Mn7Sn (I4/mmm, no. 139) by DFT-PBEsol (remark: not the ground state; doubtful) => density ρ 8.745 g cm⁻³, mean nearest-neighbour distance 2.433 Å, lattice constant a 3.699 Å, c-axis length 13.97 Å, Mn-site bond distance averaged over the first neighbor shell 2.604 Å
Pb3SnCd2Te6 (P3m1, no. 156) by DFT-PBEsol => density ρ 7.772 g cm⁻³, mean nearest-neighbour distance 3.101 Å, lattice constant a 4.448 Å, c-axis length 21.58 Å, average distance from the Cd site to its 6 nearest neighbors 3.032 Å
MgMn2Sn2O5 (Cm, no. 8) by DFT-PBEsol (remark: not the ground state) => density ρ 4.670 g cm⁻³, mean nearest-neighbour distance 1.989 Å, lattice constant a 13.75 Å, lattice constant b 3.259 Å, c-axis length 9.615 Å, conventional-cell β 131.8 °
B20 RuSi, +2.4% [110] uniaxial strain by hybrid DFT (HSE06) => density ρ 8.252 g cm⁻³, mean nearest-neighbour distance 2.368 Å, smallest first-neighbour distance of silicon 2.355 Å, longest Si–neighbour distance in the first coordination sphere 2.986 Å, average transverse strain -0.596 % [lab value: unstrained RuSi (FeSi type, P213): density = 8.25 g/cm³]